First-principles data

Ba2P (Pnnm); GAM; ΔEf -0.5 eV/atom
half-Heusler RuZrTe; LDA; average electron effective mass 0.31 m_0
SnNa2MgTe4 (I-4); GGA-PBEsol; ΔEf -0.6 eV/atom
Ta2WRu (F-43m); r²SCAN; N(E) within ~0.2 eV of EF 0.593 states/eV per atom; average Fermi velocity 3.283 10⁵ m/s; Hill shear modulus 111.8 GPa; Hill-averaged Young's modulus 293.7 GPa; elastic tensor component C11 444.2 GPa; elastic tensor component C12 172.4 GPa
VSrP2O8 (C2/m); GGA-PBEsol; magnetic moment 0.1 Bohr magnetons per atom
ZrCu2As2 (P-3m1); MACE-MPA-0 (machine-learned potential); elastic tensor component C44 8.31 GPa; νH 0.379; aggregate compressional wave velocity VP 4.364 km s⁻¹; polycrystalline transverse sound velocity 1.926 km s⁻¹; Debye temperature ΘD from the average sound velocity 250.2 K
RuCrTa2 (Fm-3m); HSE; N(E) within ~0.2 eV of EF 0.197 states/eV per atom; average Fermi velocity 4.732 10⁵ m/s
Mg3Cd2HgS6 (P3m1); GGA-PBEsol; Debye temperature ΘD from the average sound velocity 240.0 K
Pb7Pd5 (I4mm); GGA-PBEsol; minimum optical phonon frequency ω_min at the Γ point (imaginary modes negative) 33.60 cm⁻¹
ordered Ga0.25In0.75As (P2/m), at 6 GPa; PET-OMAD-S (machine-learned potential) (remark: without LO-TO splitting); ω_max(Γ) 217 cm⁻¹
ordered Sn0.5Ge0.5 (Cm); HISS; computed band gap 0.0 eV
WNbVC3 (I4mm), +1% uniaxial strain along [100]; GGA-PBEsol; V/N 10 A^3/atom